| Crystal | Symmetry | Case | Theory | Remark | Result |
|---|---|---|---|---|---|
| CaYPt₂Ga | Imm2 | - | MACE-MPA-0 (machine-learned potential) | - | G_Hill 34.66 GPa; Hill-averaged Young's modulus 92.26 GPa; VRH Poisson's ratio 0.331; aggregate compressional wave velocity VP 3.862 km/s; polycrystalline shear wave velocity 1.940 km/s; θD from the mean sound velocity 233.9 K |
| HfTa₂AlC₃ | R3m | - | PBEsol | - | V/N 12 Å³/atom |
| Nb₂Ru₃IrCo₂ | Pmm2 | - | r2SCAN | - | V/N 14 Å³/atom |
| ordered In₀.₇₅Al₀.₂₅P | R3̄m | +1.5% uniaxial deformation along [0001] | r2SCAN | - | average lateral strain -0.434 % |
| Sn4Se5 | I4/m | - | SCAN+rVV10 | - | DOS within ~0.2 eV of EF 0.470 states/eV per atom |
| trigonal BaSi₂ | P3̄m1 | - | r2SCAN+D3(BJ) | - | DOS within ~0.2 eV of EF 0.285 states/eV per atom; mean Fermi velocity ⟨vF⟩ 5.825 10⁵ m/s |
| InB3N2P2 | Pm | - | PET-MAD-S 1.6 (machine-learned potential) | - | G_Hill 25.79 GPa; Hill-averaged Young's modulus 63.57 GPa; VRH Poisson's ratio 0.232; aggregate compressional wave velocity VP 4.784 km/s; polycrystalline shear wave velocity 2.825 km/s; θD from the mean sound velocity 375.9 K |
| UAg₂ | Cmcm | - | r2SCAN | - | DOS within ~0.2 eV of EF 0.936 states/eV per atom; spin polarization P close to the Fermi level 43.42 %; highest spin magnetic moment among all atomic sites 2.914 μB |
| Al₅N₃PAs | R3m | pressure: 10 GPa | PBEsol | - | DOS within ~0.2 eV of EF 0.178 states/eV per atom |
| ordered CuGa₀.₅Al₀.₅O₂ | P3̄m1 | -0.8% (0001) biaxial strain | r2SCAN | doubtful: two programs disagree under PBEsol | directionally averaged hole effective mass (harmonic mean) 4.723 m_0; avg. in-plane stress (+ = tension) -2.778 GPa |
| MgZr4In5 | P4/mmm | - | r2SCAN | - | length of lattice vector a 3.154 angstrom; lattice constant c 22.15 angstrom; ρ 7.260 g/cm3; average nearest-neighbour interatomic distance 3.136 angstrom |
| GeH₃Cl | Cmc2₁ | -2% (001) biaxial strain | rVV10 | - | calculated energy band gap 4.2 eV |
| hcp Ni | P6₃/mmc | +2.25% shear, axes [0001] and [11̄00] | EAM (force field) | - | strain energy Es 0.838 meV per atom; shear stress 1.085 GPa |
| Cu₂SiSe₃ | Cc | +0.75% (010) biaxial strain | B3LYP | - | calculated energy band gap 1.7 eV |
| BiAsS₃ | R3m | - | HSE06+D3 | - | calculated energy band gap 1.3 eV |
| M-YNbO₄ | - | +1.12% shear, axes [100] and [010] | PBEsol | doubtful | me* 1.33 m_0 |